First-principles data

| formula | space group | functional | VRH shear modulus G [GPa] | Young's modulus (Voigt–Reuss–Hill average) [GPa] | ν_VRH | polycrystalline longitudinal sound velocity [km/s] | polycrystalline transverse sound velocity [km/s] | Debye temperature (elastic) [K] |
|---|---|---|---|---|---|---|---|---|
| orthorhombic VTi3Si8 | Amm2, orthorhombic | PET-MAD-S 1.6 (machine-learned potential) | 102.6 | 245.5 | 0.196 | 8.018 | 4.929 | 676.2 |